Calculated properties

crystal, space group, method, μ0M [T], spin polarization at the Fermi level [%], expt.
manganese diselenide, "R3̄m, No. 166", r2SCAN+rVV10, 0.54, 93, "MnSe2 (P-3m1): saturation moment per atom = 1.3 μB (monolayer, film, approximate, MBE-grown on GaSe-seeded GaAs)"